DFT results

the product complex of the gas-phase ligand exchange SiF4 + Al(CH3)2Cl → SiClF3 + Al(CH3)2F, singlet
functional: ωB97X-D3(BJ)
scissile Si–F bond distance: 2.82 Å
Mayer bond order (MBO) of the Si–F bond cleaved during the reaction: 0.07
scissile Al–Cl bond distance: 3.94 Å
Mayer bond order (MBO) of the Al–Cl bond cleaved during the reaction: 0.00
Si-Cl internuclear distance for the bond formed in going from reactants to products: 1.99 Å
MBO of the Si–Cl bond that forms in the reaction: 1.33